1. H/Si(100)-(2×1) with H-Si-Si-H dimers, etch step (*O)(*Si)(*SiH)SiF + HF(g) + H2O(g) → (*Si)(*SiH)SiF2···*OH + H2O(g) (HF adding across the Si-O back bond, with H2O as the proton's relay; O inserted in one of its back bonds), lateral cell size: 1.18 nm²: HSE06-D3(BJ)//r2SCAN+rVV10 (remark: its k-points omit Γ, so the gap may be too wide) lowest unoccupied eigenvalue of the reacted slab, referenced to the vacuum level, with no gas-phase products present -3.62 eV
2. SiO2(101) (α-cristobalite, 4.9 single silanols/nm²), reaction O-SiHCl2* + H → O-SiHCl* + HCl (ligand's removal by a hydrogen atom; following O-H* + SiHCl3 → O-SiHCl2* + HCl; the grafted Si is bonded to one O of the surface), computational cell spanning 1.63 nm^2: HSE06-D3(BJ)//r2SCAN+rVV10 vacuum-aligned lowest empty level of the slab after reaction and purge of any gaseous product -3.15 eV